Computed values

compound  case  method  remark  ⁷¹Ga C_Q [MHz]
amorphous indium-gallium oxide (1:2 In:Ga)  Ga atom (bonded to 4 O; 3.38 Å from the defect) at an O vacancy (charge 0; the missing O was bonded to 3 Ga; nearest metals Ga at 1.5 Å, Ga at 1.5 Å, Ga at 2.4 Å, Ga at 3.0 Å and Ga at 3.0 Å)  LAK on r²SCAN geometries  such values missed their lab check; a learned potential made the glass  -24.7